In<sub>9</sub>Ni<sub>4</sub>La<sub>11</sub> (space group Cmmm), r2SCAN structure, axes c < a < b by r2SCAN+SOC → ρλ along the a axis at constant λ 76.0 ×10⁻¹⁶ Ω m², ρλ along the b axis at constant λ 56.2 ×10⁻¹⁶ Ω m², ρλ along the c axis at constant λ 16.7 ×10⁻¹⁶ Ω m², ρλ (constant λ, from direction-averaged σ) 33.0 ×10⁻¹⁶ Ω m²
gas-phase dissociation TiCpCl2 → TiCl2 + Cp by r2SCAN-D4//ωB97X-D3(BJ) (remark: not checked against measurements) → D_0 4.05 eV
gaseous WF by ωB97M-V//PBE0-D3(BJ) → ground-state 2S+1 6
ditantalum nitride (space group P-31m), substitutional Au impurity at the N site, the lowest of the inequivalent sites by optB86b-vdW on r2SCAN geometries (remark: not checked against measurements) → solution energy of Au relative to bulk Au and N<sub>2</sub> 8.88 eV
clean ruthenium (0001) surface, HfCl4 adsorbed on a full inhibitor layer of ethanol (bound by EtOH → C2H5O* + ½ H2; 5.7 per nm²), less one molecule per cell,, 1.57 nm² cell by transition-state theory on r2SCAN+rVV10 (remark: not checked against measurements; the inhibitors move aside, over an unknown barrier; with estimated vibrations) → Arrhenius activation energy of molecular desorption at 250 °C 2.66 eV, log10(A<sub>des</sub> / s⁻¹) for molecular desorption at 250 °C 17.6, base-10 logarithm of the rate constant for desorption of the intact molecule in s⁻¹ at 150 °C -14.1, base-10 logarithm of the rate constant for desorption of the intact molecule in s⁻¹ at 250 °C -8.0, base-10 logarithm of the rate constant for desorption of the intact molecule in s⁻¹ at 350 °C -3.9
sublimation 1/2 Ga2(C4H7O3)2(Me)4(s) → GaC6H13O3(g) (C4H7O3 has SMILES COC(=O)C(C)[O-]), molecular crystal, space group P21/c, 2 formula units per primitive cell by r2SCAN-D4//rev-vdW-DF2 (remark: the same calculation in rev-vdW-DF2 missed its lab check on differences between like compounds) → static-lattice sublimation energy 130.1 kJ/mol, sublimation enthalpy ΔH<sub>sub</sub> at 298 K 122.8 kJ/mol
an isolated pair of neutral Se and Hg atoms, lowest electronic state found, the interaction energy over the bare nuclei's repulsion by scalar-relativistic r2SCAN (remark: not checked against measurements) → screening function at an interatomic distance of 2.4 Å -2.23e-05
4H-silicon carbide, substitutional Se impurity at the C site, 4H polytype, hexagonal (h) C site, charge +2, no free-carrier scattering, 1e20 defects/cm³, averaged over directions by PBEsol (partly with r2SCAN force constants) + T-matrix and Boltzmann transport (remark: the same calculation in r2SCAN missed its lab check on dopants that give free carriers) → κ<sub>L</sub> (300 K, defect mass perturbation only) 183 W/(m K)